compound	case	functional	remark	result
hexagonal cuprous phosphide	r²SCAN geometry	HSE06 + Boltzmann transport with a constant mean free path	the same calculation in r2SCAN missed its lab check	n$_H$(295 K) from the magnitude of the mean Hall coefficient 0.0818 ×10²² cm⁻³; Hall mobility at 295 K normalized to a 1 nm mean free path 9.01 cm²/(V s)
O on N's site in a stack of orthorhombic Hf0.5Zr0.5O2 between TiN(111) electrodes with 5.6 more O per nm²	electrode site coordinated to 6 Ti, 3.5 Å in from interface 1, density per area 6.3×10¹³ cm⁻²	r2SCAN	one site in one model	minimum bond length at the O atom (O–Ti bond) 2.22 Å; Bader charge of the O atom -1.45 e